compound	symmetry	case	theory	remark	result
polar orthorhombic (Pca2_1) Hf₀.₅Zr₀.₅O₂, V on 12.5% of cation sites, compensating cation vacancies on 3.12% of cation sites	-	zero external stress, random alloy modelled by one Zr₁₄Hf₁₃V₄O₆₄ SQS	HSE	not checked against measurements; the polar phase is strongly distorted	theoretical band gap Eg (counting any defect levels) 3.59 eV
α-quartz SiO2	P3221	F on O's site next to Zr on Si's site, charge -1	r²SCAN	-	Bader charge of one Si atom 2.3 Å from the defect center 1.96 e; average Bader charge of 2 O atoms 2.4 Å from the defect center -1.46 e; Bader charge of one O atom 2.9 Å from the defect center -1.49 e; Bader charge of one O atom 3.1 Å from the defect center -1.63 e; Bader charge of one O atom 3.2 Å from the defect center -1.61 e; Bader charge of one O atom 3.3 Å from the defect center -1.62 e
O_i defect in amorphous In-Ga-Zn oxide, cation ratio In:Ga:Zn = 3:1:2	-	site relaxing to a peroxide at q = 0, first O: d(O–Zn) = 2.16 Å, d(O–In) = 2.21, 2.40 Å, second O: d(O–In) = 2.12, 2.25 Å, EF = E_CBM, μ_O = ½E(O₂)	HSE	a learned potential made the glass; not checked against measurements, and a related check on crystals missed; one site in one model	formation energy in charge state 0 0.65 eV
gas-phase reaction SiH3N(CH3)2 → SiH3NCH3 + CH3	-	-	a collision-limit estimate on ωB97M(2)//PBE0-D3(BJ) with Lindemann falloff	not checked against measurements	log10(k_max / s⁻¹) at 300 °C in 100 Pa N₂, with k_max an upper bound on the rate constant -13.6
monoclinic zirconium oxide	P2₁/c	Zn_Zr defect, -2 charge state, excluding phonon scattering by free carriers, isotropic average	PBEsol (partly with r2SCAN force constants) + T-matrix and Boltzmann transport	the same calculation in r2SCAN missed its lab check on dopants that give free carriers; the defect's scattering is probably a little low; the host's anharmonic force constants fit less well than usual	critical defect concentration for a 10% drop in κL at 300 K 3.4e+19 cm^-3; critical defect concentration for a 50% drop in κL at 300 K 6e+20 cm^-3
Si substituting for Ti at the metastable form of the coincidence interface of C54 TiSi2(001) with N-terminated TiN(111)	-	substituting for Ti 2.7 Å from the interface plane, one antisite atom per 1.38 nm², matched at 7:19 surface cells, rotated by 4.2°, TiN strained by -3.1% and -3.6%, with a the shortest axis and c the longest	r²SCAN	not checked against measurements; an idealized interface, with no sites tried inside the TiN; the clean interface may be only metastable	energy change on moving the solute from a substitutional site in bulk TiSi₂ to the segregation site -1.87 eV
zinc-blende aluminium antimonide	-	Na_Al defect	r2SCAN+rVV10	-	QTAIM charge of the Na atom with the defect in the -1 charge state 0.78 e; QTAIM charge of the Na atom with the defect in the -2 charge state 0.77 e
the aqueous cleavage of the Si-N bond of Si(NH2)F2-N(SiH3)2 (a cluster model of silicon nitride) by water	-	3 further explicit waters, in pure water, associative path	PBE0-D3(BJ)/SMD//B3LYP-D4	this method missed its lab check; the change with temperature is unreliable; probably overstates the barrier, as another protonated group would leave first; ωB97M-V's Si-N barriers are far below those from measured etch rates	log10 of the Eyring rate constant per bond (s⁻¹) in pure water at 80 °C 5.5; log10 of the Eyring rate constant per bond (s⁻¹) in pure water at 160 °C 5.9
bare tungsten(110)	-	bis(cyclopentadienyl)dimethylhafnium adsorbed on a full inhibitor layer of bis(dimethylamino)dimethylsilane (bound by SiMe2(NMe2)2 → SiC4H12N* + C2H6N*; 1.3 per nm²), less one molecule per cell,, 1.48 nm² supercell, gas pressure 10 Pa	transition-state theory on r2SCAN+rVV10	not checked against measurements; with estimated vibrations	log10 of the equilibrium fractional coverage of the molecular (non-dissociated) precursor state at 250 °C, ignoring its reactions 0.0
wurtzite GaN co-doped with Zn (16.7% of cation sites) and Ti (16.7% of cation sites)	-	(0001) layer biaxially strained by 0%, one Ga₃₂Zn₈Ti₈N₄₈ quasirandom cell, no configurational averaging	GGA-PBEsol	not checked against measurements	unit-cell edge length a 3.211 Å; c-axis lattice parameter 5.187 Å
gaseous CFI2	-	name: fluorodiiodomethyl radical	binary-encounter-Bethe (BEB) theory on Hartree-Fock orbitals with an ωB97M-V threshold	not checked against measurements	total electron-impact ionization cross section Q_ion(70 eV) 12.2 Å²; total electron-impact ionization cross section Q_ion(100 eV) 11.5 Å²; total electron-impact ionization cross section Q_ion(200 eV) 8.78 Å²; total electron-impact ionization cross section Q_ion(500 eV) 5.03 Å²; total electron-impact ionization cross section Q_ion(1000 eV) 3.02 Å²
CHF₃ adsorption on chlorinated rutile-phase TiO₂(110) (2.6 Cl_t and 2.6 Cl_br per nm²)	-	associative (non-dissociative) adsorption at 0.87 nm⁻²	rev-vdW-DF2//r2SCAN+rVV10	not checked against measurements; depends on the slab's thickness	adsorbate binding energy Eb (more negative = stronger binding) -0.47 eV
NH/TiN(111) (1 ML, bulk-continuation N sites)	-	surface Ti atom (bonded to 6 N; 1.1 Å below the surface's top heavy atom; one of 12 alike)	r2SCAN+rVV10	an idealized termination	shortest Ti-N bond distance 2.03 Å; longest Ti-N bond distance 2.12 Å
gas-phase reaction Li(dmap) + H2O → Li(OH) + Hdmap	-	dmap: 1-dimethylamino-2-propoxo	r2SCAN-D4//PBE0-D3(BJ)	not checked against measurements; the saddle lies below the separated products; the reactants first form a complex; the barrier from the reactants' complex may be much higher	single-step enthalpy barrier at 298 K from separated reactants -94.4 kJ mol⁻¹
anion-doped polar o-HfO₂ with 3.12% of the anion sites occupied by N and 1.56% of the O sites vacant as charge compensation	-	homogeneous switching via polar/spacer layer exchange, stress-free Hf₃₂O₆₁N₂ cell	GGA-PBEsol	not checked against measurements	energy of the polarization-reversed state with respect to the starting state, for a fixed dopant arrangement 33.1 meV per formula unit; spontaneous polarization Ps (half the switched charge along c) 52.3 μC/cm2
Hf₀.₅Zr₀.₅O₂:Gd (Pca2₁, 6.25% cation-site substitution, 1.56% of O sites vacant for charge balance)	-	(111) layer biaxially strained by +2%, one Hf₁₅Zr₁₅Gd₂O₆₃ quasirandom cell, no configurational averaging	r2SCAN+rVV10	-	mean atomic charge of Gd from Bader analysis 2.21 e; mean atomic charge of Hf from Bader analysis 2.73 e; mean atomic charge of Zr from Bader analysis 2.69 e; mean atomic charge of O from Bader analysis -1.36 e
HCl adsorbed on the (010) surface of NiSi with mixed Ni/Si termination (lattice parameters b < a < c)	-	-	optB88-vdW//rev-vdW-DF2	the same calculation in rev-vdW-DF2 missed its lab check on binding energies	Gibbs adsorption energy within the harmonic approximation at 200 °C and 10 Pa 0.69 eV; Gibbs adsorption energy within the harmonic approximation at 300 °C and 10 Pa 0.88 eV; Gibbs adsorption energy within the harmonic approximation at 400 °C and 10 Pa 1.07 eV
the reaction SiHF3* → SiF3* + H* on Mo(321)	-	-	harmonic transition-state theory on rev-vdW-DF2	this method missed its lab check on barriers; the path may rise further; it probably has a faster way to split; only an estimate, as no saddle converged	log10 of the rate constant of the forward reaction in s⁻¹ at 200 °C 10.7; log10 of the rate constant of the forward reaction in s⁻¹ at 300 °C 10.9; log10 of the rate constant of the forward reaction in s⁻¹ at 400 °C 11.1; log10 of the reverse rate constant in s⁻¹ at 300 °C, per site at unit coverages -4.3; log10 of the fraction of gas-phase collisions with the surface that lead to reaction at 300 °C -1.6
gas-phase ligand exchange Pt(acac)2 + AlH(CH3)2 → PtH(acac) + Al(acac)(CH3)2	-	acac: acetylacetonate	PW6B95-D3(BJ)//ωB97X-D3(BJ)	not checked against measurements	enthalpy of activation at 298 K (singlet pathway, from separated reactants) -20.4 kJ mol⁻¹
indium-doped HfO₂, antipolar orthorhombic phase (Pbca), 6.25% of cation sites doped, 1.56% of oxygen sites vacant as compensation	-	zero external stress, random alloy modelled by one Hf₃₀In₂O₆₃ SQS	r2SCAN+rVV10	-	CN_eff(In) 6.4; average bond length of In 2.182 Å; CN_eff(Hf) 6.7; average bond length of Hf 2.129 Å; CN_eff(O) 3.4; average bond length of O 2.131 Å
Ru(0001), with a quarter layer of O in hcp hollows (2×2)	-	N atom (bonded to 2 C and Ti, and to Ru of the surface; one of 2 alike) of intact adsorbed Ti(NMe2)4, coverage 0.99 per nm²	r2SCAN ΔSCF on r2SCAN+rVV10 geometries	not checked against measurements	N 1s BE shift vs. N bonded to 2 C and Ti in Ti(NMe2)4(g) (adsorbate-free surface WF added) 0.40 eV; initial-state part of the N 1s shift (relative to N bonded to 2 C and Ti in gaseous Ti(NMe2)4, after adding the adsorbate-free surface's work function) 2.70 eV; final-state (screening) part of the N 1s shift (relative to N bonded to 2 C and Ti in gaseous Ti(NMe2)4, after adding the adsorbate-free surface's work function) -2.30 eV
isolated He⁰–Na⁰ atom pair	-	most stable electronic state found, E = 0 for the dissociated atoms	scalar-relativistic CCSD(T)	not checked against measurements	potential energy of interaction with the atoms 2 Å apart 0.344 eV; potential energy of interaction with the atoms 2.2 Å apart 0.246 eV; potential energy of interaction with the atoms 2.4 Å apart 0.184 eV; potential energy of interaction with the atoms 2.6 Å apart 0.138 eV; potential energy of interaction with the atoms 2.8 Å apart 0.103 eV; potential energy of interaction with the atoms 3 Å apart 0.076 eV
gas-phase reaction Ir(Me-amd)(cod) → Ir(Me-amd) + cod	-	Me-amd: N,N'-dimethylacetamidinato, cod: 1,5-cyclooctadiene	ωB97M(2)//PBE0-D3(BJ)	not checked against measurements	BDE at 298 K 507.1 kJ mol⁻¹
isolated Sb⁰–Tl⁰ atom pair	-	most stable electronic state found, E = 0 for the dissociated atoms	scalar-relativistic LDA	not checked against measurements; lacks spin-orbit coupling, which matters here	potential energy of interaction with the atoms 1.2 Å apart 141.8 eV; potential energy of interaction with the atoms 1.3 Å apart 90.80 eV; potential energy of interaction with the atoms 1.4 Å apart 58.29 eV; potential energy of interaction with the atoms 1.5 Å apart 37.31 eV; potential energy of interaction with the atoms 1.6 Å apart 23.63 eV; potential energy of interaction with the atoms 1.8 Å apart 8.693 eV
OH-terminated amorphous HfO₂ (6.7 OH nm⁻²)	-	Cl atom (in Cl5Si2; bonded to Si; one of 5 alike) of reacted Si2Cl6 (split into Cl5Si2 (on O) and Cl (with no bond to the surface)), coverage 0.84 × 10¹⁴ cm⁻²	PBEsol ΔSCF on r2SCAN+rVV10 geometries	not checked against measurements; one small patch, and a learned potential made the glass; other products may be lower	Cl 2p3/2 binding energy shift relative to Cl bonded to Si in gas-phase Si₂Cl₆ -1.75 eV
interstitial N in the subsurface of Al/Sc-terminated Al₃Sc(111)	-	4 N adatoms per cell (4.6 nm⁻²), the most weakly bound one moved to its preferred site between 2.15 and 4.3 Å deep while the rest remain adsorbed	rev-vdW-DF2	this method missed its lab check on pure metals	relative energy vs. surface N 0.47 eV
an SnS-type monolayer of SnTe	-	at -2% strain along the armchair axis with the other axis held, relaxed from a polar start	PBEsol with spin-orbit coupling	not checked against measurements; it has no polar well	valence-band maximum (VBM) energy referenced to the upper vacuum level, at a fraction 0.80 of the path from Γ to Y -3.745 eV; conduction band minimum relative to the vacuum above (at 0.80 of the way from Γ to X) -3.542 eV
SiClF₃ adsorbed on the Si-terminated TaSi₂(10-12) surface	-	-	optB88-vdW//rev-vdW-DF2	the same calculation in rev-vdW-DF2 missed its lab check on binding energies	Gibbs adsorption energy within the harmonic approximation at 200 °C and 10 Pa 0.79 eV; Gibbs adsorption energy within the harmonic approximation at 300 °C and 10 Pa 1.02 eV; Gibbs adsorption energy within the harmonic approximation at 400 °C and 10 Pa 1.24 eV
Ca3Al2Ge2	Immm	r2SCAN structure, axes a < b < c	LAK	-	ρ₀λ product along a (constant mean free path approximation) 23.6 ×10⁻¹⁶ Ω m²; product of bulk resistivity and electron mean free path for current along b, with constant mean free path 30.2 ×10⁻¹⁶ Ω m²; resistivity–mean free path product for transport along c, constant-λ approximation 293 ×10⁻¹⁶ Ω m²; ρλ product (constant mean free path, from the direction-averaged conductivity) 38.1 ×10⁻¹⁶ Ω m²
amorphous 2:1:1 indium-gallium-zinc oxide	-	O atom (bonded to 3 In and 1 Zn; 3.84 Å from the defect) at interstitial H (charge -1; as a hydroxyl; nearest metals Zn at 2.5 Å, Zn at 2.6 Å, In at 2.6 Å, In at 2.8 Å and Ga at 2.8 Å)	LAK on r2SCAN geometries	such values missed their lab check; a learned potential made the glass; metals trap two of the electrons, and in HSE06 such forms are almost never as stable as charge +1; includes a lasting rearrangement of the glass	¹⁷O quadrupole coupling constant (C_Q) -1.36 MHz
gas-phase reaction TaCl4(NiPr2) → TaHCl4 + iPrN=CMe2	-	-	transition-state theory on CCSD(T)//PBE0-D3(BJ)	not checked against measurements; the saddle lies below the separated products	log10 of the high-pressure-limit rate constant in s⁻¹ at 200 °C -8.0; log10 of the high-pressure-limit rate constant in s⁻¹ at 300 °C -4.3; log10 of the high-pressure-limit rate constant in s⁻¹ at 400 °C -1.7
BH₂⁻ + Br dissociation channel of isolated BH₂Br⁻	-	-	ωB97M-V//ωB97X-D3(BJ)	not checked against measurements; a ground state's spin is unsure	dissociation energy at 0 K 4.49 eV